Computed values

Formula	Symmetry	Case	Method	Remark	Result
Mg2PbSnS4	#10	-	r2SCAN meta-GGA	-	volume 21.7 Å³/atom
WRuAl2	#40	-	DFT (PBEsol)	-	volume 14.4 Å³/atom
FeRu3Al4	#123	on the lattice of FeNi3Al4	SCAN	-	magnetic moment 0.11 μB/atom
Be2PdO4	Cmmm	-	HSE06 hybrid DFT	-	calculated band gap 3.47 eV
Sr2RuInO6	Fm-3m	-	r2SCAN meta-GGA	not the ground state	density 6.147 g/cm³; mean distance to the nearest neighbour 2.136 Å; lattice constant a 8.074 Å; mean distance from the In site to its 6 nearest neighbours 2.102 Å
SrAc2S2H4	#139	-	r²SCAN+D3(BJ)-ATM	without LO-TO splitting	highest zone-center phonon 1057 cm-1
Ti2S	#164	on the lattice of Zr2S	r2SCAN meta-GGA	-	density of states within about 0.2 eV of the Fermi level 0.630 states/eV per atom; Drude plasma energy (mean over directions) 2.006 eV; Drude plasma energy (along c) 2.565 eV; resistivity times mean free path, ρλ (mean over directions) 34.34 10⁻¹⁶ Ω m²; resistivity times mean free path, ρλ (in the basal plane) 47.24 10⁻¹⁶ Ω m²; resistivity times mean free path, ρλ (along c) 22.21 10⁻¹⁶ Ω m²
SrAg2Se2	#164	-	optB88-vdW	-	bulk modulus 52 GPa